DFT results

Task: estimate the HSE06-D3(BJ) on r²SCAN+rVV10 geometries result for an antiparallel bilayer of CdI2-type ZnBr2 on SnSe2 midway between AbC AcB and AbC BaC stacking (registry given bottom first, anions in caps, strained to a shared lattice constant a) (remark: not checked against measurements; sensitive to the layer spacing, which this method didn't relax).
Answer: stacking energy ΔE_stack relative to the AbC AcB registry 18.16 meV per unit cell

Q: What does r²SCAN+rVV10 give for a bilayer of BiTeCl (Te-Bi-Cl from the bottom) midway between AbC AcB and AbC BaC stacking (sites lettered from the bottom, anions in capitals) (remark: not checked against measurements)?
A: The stacking energy ΔE_stack relative to the AbC AcB registry is 16.37 meV per unit cell, the vertical distance between the nearest atomic planes of adjacent layers is 3.222 angstrom and the electrostatic potential offset between vacuum plateaus (top minus bottom) is -1919.5 mV.

Task: estimate the rev-vdW-DF2 result for a heterobilayer of ZrSSe over SnS2, stacked AbC BaC, with atomic planes Se, Zr, S from the bottom up in the upper layer (registry given bottom first, anions in caps, strained to a shared lattice constant a) (remark: not checked against measurements; sensitive to the choice of valence shells).
Answer: stacking energy ΔE_stack relative to the AbC AcB registry -10.59 meV per unit cell and vertical distance between the nearest atomic planes of adjacent layers 2.966 angstrom